Task: estimate the PBE0@PBE result for a 2D sheet of SnSSe (space group P3m1) (3 ML) (remark: doubtful).
Answer: ionization energy 6.75 eV

Task: estimate the revPBE+D3(BJ) result for a sheet of In2SeS (space group P3m1) (4 layers) (remark: doubtful).
Answer: ionization energy 5.40 eV

Q: What does r2SCAN+rVV10 give for a 2D sheet of bismuth telluroiodide (space group P3m1) (2 ML) (remark: doubtful)?
A: The ionization energy is 5.36 eV.

Task: estimate the revPBE result for a 2D sheet of MoSSe (space group P-3m1) (4 ML).
Answer: ionization energy 5.19 eV

Task: estimate the r2SCAN+D3(BJ) result for Cd2ZnS3(100) surface (space group I-4m2) (8.1 Å thick).
Answer: ionization energy 6.23 eV

Task: estimate the HSE06@PBE result for a sheet of Bi2OSe2.
Answer: ionization energy 5.60 eV

Q: What does PBE+D3(BJ) give for alpha-cadmium sulfate(100) surface (9.9 Å thick)?
A: The ionization energy is 7.33 eV.

Q: What does DFT (r2SCAN) give for the (0001) surface of α-quartz SiO2 (space group P3221) (7.4 Å film)?
A: The ionization energy is 8.82 eV.
In experiments on SiO2 (amorphous), the ionisation energy is 9.4 eV.

Q: What does DFT (PBEsol) give for a 2D sheet of 6H-cadmium iodide (space group P-3m1) (layer number N = 1)?
A: The ionization energy is 6.30 eV.

Q: What does SCAN give for Ga3P2As(100) surface (space group I-4m2) (3.9 Å thick)?
A: The ionization energy is 5.49 eV.

Task: estimate the HSE06@PBE result for Ge3Si(11-20) surface (space group R3m) (12.0 Å thick hydrogen-passivated film).
Answer: ionization energy 4.72 eV

Task: estimate the HSE06@PBE result for In2GaAlN4(010) surface (space group Cm) (8.4 Å thick).
Answer: ionization energy 6.17 eV